Simulation summary

Compound & Space group & System & Theory & Calculated band gap [eV] \\
\hline
Sc$_{2}$BiSbTe$_{6}$ & Cm & 2D sheet, 2-layer stack & HSE06+D3 & 1.16 \\
SrPbSSe & R3m & - & HSE06 & 2.30 \\